Calculated properties

When the reaction BH2* → BH* + H* (decomposition of an adsorbed fragment; the group's H moves to a surface Si atom that is three or more bonds from its site, and its B atom bonds to a surface Si atom that is bonded to its site) at the two atoms of one dimer (Si-BH2 and Si-H) on otherwise clean Si(001)-2×1, with one C atom in the nearest like top site that isn't bonded to the site (2.36 nm² cell) is calculated with RPBE//r2SCAN+rVV10 (remark: not checked against measurements; the reference surface relaxed to a lower form; the surface rearranged as it relaxed), the reaction energy, E(products) − E(reactants) is 0.50 eV and the energy of reaction to the product, lowest-energy site found is -0.65 eV. We ran RPBE//rev-vdW-DF2 on the reaction MoH2Cp2* → MoH2(cyclo[CCHCHCHCH])(Cp)* + H* on Si-terminated Mo3Si(110) and found that its apparent activation energy relative to the gas-phase reactant is 0.53 eV. When a polar Pca2_1 Hf0.5Zr0.5O2(001) slab between the (110) faces of two molybdenum electrodes shorted together (8 cation planes thick, ordered alloy, bcc Mo strained to fit the film, abrupt single-domain model, polarization counted from cubic fluorite, with 1/2 O removed for each outermost cation at its top interface, polarized away from the top interface, at the interface that the polarization points toward) is calculated with r2SCAN+rVV10 (remark: not checked against measurements; the film reconstructed here), the number of contacts from film Zr to electrode Mo, normalized by interface area is 13.9 per nm², the shortest Zr(film)–Mo(electrode) distance is 2.79 Å and the average contact length d_avg from zirconium in the film to molybdenum in the electrode is 3.18 Å. We ran r2SCAN ΔSCF on r2SCAN+rVV10 geometries on a C atom (bonded to 3 H and C; 3.6 Å above the adsorbate-free surface's top heavy atom) of intact adsorbed AlEt3 on clean (010)-oriented NiSi surface (Pnma convention, b shorter than a and c) (surface concentration Γ = 0.89 nm⁻²) (remark: its lab check passed, but had no case like this; the thin slab distorts; the surface is metastable, as it has a lower form; at best metastable, as a reacted form is lower) and found that its C 1s binding energy (referenced to the Fermi level, calibrated to one measured line) is 284.17 eV. We ran r²SCAN on an O atom (bonded to 2 In and 2 Zn; 3.89 Å from the defect) at interstitial H (charge +1; as a hydroxyl; nearest metals Ga at 2.4 Å, In at 2.7 Å, Zn at 2.9 Å, In at 2.9 Å and Zn at 3.2 Å) in InGaZnO4 (amorphous, low density, 4.75 g/cm³) (remark: such values missed their lab check; a learned potential made the glass) and found that its C_Q(¹⁷O) is 2.16 MHz and its electric field gradient asymmetry parameter is 0.53. When the gas-phase ion-pair formation e⁻ + P(NH2)3 → P(NH2)2⁺ + NH2⁻ + e⁻ is calculated with r2SCAN-D4//ωB97X-D3(BJ) (remark: not checked against measurements), the thermochemical threshold at 0 K is 8.84 eV. We ran TASK on r2SCAN geometries on β-Ga2O3 (C2/m) with W on 1.67% of the Ga sites (6.3×10²⁰ cm⁻³) (periodic array of neutral dopants, site beside 6 O, at the undoped r2SCAN lattice, site symmetry m, no spin-orbit coupling) (remark: not checked against measurements) and found that its theoretical mean energy of the second-lowest majority-spin impurity band in the gap (above the valence band edge) is 3.87 eV, its theoretical bottom of the second-lowest majority-spin impurity band in the gap (above the valence band edge) is 3.86 eV, its theoretical top of the second-lowest majority-spin impurity band in the gap (above the valence band edge) is 3.88 eV, its filling of the second-lowest majority-spin impurity band in the gap is 100 %, its share on W of the second-lowest majority-spin impurity band in the gap is 79 % and its projected weight on the tungsten dopant's neighbours of the second-lowest majority-spin impurity band in the band gap is 14 %. We ran r2SCAN on r2SCAN+rVV10 geometries on an O atom (in OH; bonded to H, and to 3 Mo of the surface) of the adsorbed product of the step H2O → OH* + H* (H2O dissociates at a bond to H) on Mo(110) with half a monolayer of O adsorbed at three-fold hollows in a (2×1) pattern (surface concentration Γ = 0.89 nm⁻²) (remark: the product may have lower forms) and found that its ground-state QTAIM charge of O is -1.26 e, its QTAIM charge of O in the presence of the core hole, including the hole's charge is -0.85 e and its ΔN_Bader of the adsorbate (core-hole state minus ground state, overestimates charge transfer) is 0.46.